CoNiSi4 in R-3m, neutral Ni self-interstitial (Ni_i), 24-site supercell, all Δμ = 0 relative to the elemental phases by PET-OMat-S (machine-learned potential) → E_f 0.27 eV
HfMoN2 in P-6m2, neutral Hf-on-Mo antisite, 36-atom cell, from the pure elements by PW91 (remark: doubtful: it includes the strain energy of another functional's geometry) → E_f -4.11 eV